First-principles data

Within PBEsol ΔSCF on r2SCAN+rVV10 geometries, a C atom (in CH3S; bonded to 3 H and S) of reacted MeSH (split into CH3S (on Hf) and H (on O)) on bare, unpassivated (-111) surface of the monoclinic polymorph of HfO2 (surface coverage 0.76 nm⁻²) (remark: not checked against measurements; other products may be lower) is found to have a core-level C 1s binding-energy shift (relative to C bonded to 3 H and S in gaseous MeSH) of -1.49 eV. A C atom (in C4H12NSi; bonded to 2 H, N and C; one of 2 alike) of the adsorbed product of the step O-H* + SiH2(NEt2)2 → O-SiH2(NEt2)* + HNEt2 on (101)-oriented α-cristobalite SiO2 with a single-silanol surface concentration of 4.9 × 10¹⁴ cm⁻² (surface coverage 0.61 nm⁻²) was studied in HSE06 ΔSCF on r2SCAN+rVV10 geometries (remark: not checked against measurements; the product may have lower forms), where its core-level C 1s binding-energy shift (relative to C bonded to 2 H, N and C in gaseous SiH2(NEt2)2) equals 0.11 eV.